Calculated properties

According to PBE0-D3(BJ)/SMD//B3LYP-D4, the aqueous oxidation of the Si-Si bond of Si(OH)2-Si on an edge of a ten-atom cage cut from silicon and capped with H, as on a (100) face (a cluster model of silicon) by H2O2 (3 further explicit waters, etchant at 1 mol/L, multistep oxidation) (remark: this method missed its lab check; the change with temperature is unreliable) has a log10 of the Eyring rate per bond in s⁻¹ (80 °C, 1 mol/L of etchant) of 0.9.